Calculated properties

| Compound | Symmetry | System | Functional | Remark | Result |
|---|---|---|---|---|---|
| HfSn4S6Se4 | P3m1 | +1.5% equibiaxial strain in (0001) | HSE06+D3(BJ) | - | calculated Eg^dir 1.648 eV |
| K2Li2SnTe4 | Fmm2 | +3.6% biaxial strain in the (001) plane | PBEsol | - | calculated Eg^dir 1.222 eV |
| GaAl3As3Sb | Pmm2 | - | M11 | - | calculated Eg^dir 5.754 eV |
| half-Heusler NbIrGe | - | - | PBEsol | - | calculated Eg^dir 1.111 eV |
| GeSc2Te4 | R-3m | (0001) in-plane biaxial strain of +1.5%, no out-of-plane cell relaxation | HSE06 | - | calculated Eg^dir 1.544 eV |
| Sn2GeSiO8 | Cmmm | - | WC | - | calculated Eg^dir 1.477 eV |
| Be5Pt | F-43m | [001], [110] shear strain component = +3.38% | rSCAN | doubtful: the gap is so narrow that the bands may be crossed or inverted | calculated Eg^dir 0.836 eV |
| In5As4Sb | I-4 | [001], [110] shear strain component = +2.4% | HSE06 | - | calculated Eg^dir 0.248 eV; strain energy per atom 2.265 meV per atom; τ 0.997 GPa |
| Rb2La2SSe3 | P3m1 | - | evGW0@r²SCAN | - | calculated Eg^dir 4.129 eV |
| BaCaBiTaO6 | Cm | with the lattice vectors of BaSrBiTaO6 | HSE06 | - | calculated Eg^dir 4.169 eV |
| SrGeF6 | Fm-3m | +2.4% biaxial strain in the (111) plane, other dimensions held | r2SCAN | - | calculated Eg^dir 7.063 eV |
| ZrPtS2Se2 | C2/m | - | HISS+SOC | - | calculated Eg^dir 1.480 eV |